First-principles data

Formula; Space group; System; expt.; Theory; Remark; Result
YAu2Tl; Fm-3m; at 0.5 GPa; -; revTPSS; -; "density of states within about 0.2 eV of the Fermi energy 0.429 states/eV per atom; average vF 8.616 10⁵ m/s"
Mg5Se6Zn; C2/m, no. 12; -; -; MACE-MPA-0 (machine-learned potential); without LO-TO splitting; highest optical phonon frequency at Γ 323 cm-1
Ge3N4; P31c; -0.75% uniaxial strain along [1-100]; unstrained Ge3N4 (α, P31c): a = 8.196, c = 5.93 Å, density 5.25 g/cm³; DFT-PBEsol; -; "lattice parameter along the a axis 8.183 Å; c 5.956 Å; crystallographic density Dx 5.242 g/cm3; average distance from each atom to its closest neighbor 1.832 Å; shortest N–neighbor distance in the first coordination shell 1.824 Å; distance from nitrogen to the furthest atom in its first coordination sphere 1.851 Å"
O9Pb3SnTi2; Pmm2, no. 25; biaxial ε∥ = +2.4%, (010) plane; -; DFT-PBE; -; conduction-band effective mass 0.87 m0